Computed values

compound	method	remark	rate per path of exchange with a surface atom (25 °C) [s⁻¹]	rate per path of exchange with a surface atom (100 °C) [s⁻¹]	rate per path of exchange with a surface atom (250 °C) [s⁻¹]	rate per path of exchange with a surface atom (400 °C) [s⁻¹]
isolated W adatom on Mo(110) with 25% Ir in the top layer	transition-state theory on RPBE with r2SCAN+rVV10's prefactor	not checked against measurements; the added element's arrangement is assumed; the prefactor is assumed, and may be tenfold off	2.9e-14	4.7e-09	0.0042	8.3
Zn adatom on Al(110)	transition-state theory on PBEsol with r2SCAN+rVV10's prefactor	the same calculation in r2SCAN+rVV10 missed its lab check on barriers; the prefactor is assumed, and may be tenfold off	530000	1.2e+07	4.5e+08	3.3e+09
Os adatom on Au(111)	transition-state theory on PBEsol with r2SCAN+rVV10's prefactor	the same calculation in r2SCAN+rVV10 missed its lab check on barriers; the prefactor is assumed, and may be tenfold off	43	6000	1.7e+06	3.9e+07
Pb adatom on Fe(100)	transition-state theory on r2SCAN+rVV10 with RPBE's prefactor	this method missed its lab check on barriers; the prefactor is assumed, and may be tenfold off	3.3e-07	0.0021	45	11000
single rhodium adatom on a pseudomorphic cobalt monolayer on rhodium (111)	transition-state theory on PBEsol	not checked against measurements; a lower site may have been missed; it's partly embedded in the top layer; the added element's arrangement is assumed; the prefactor is assumed, and may be tenfold off	140	17000	4.2e+06	8.9e+07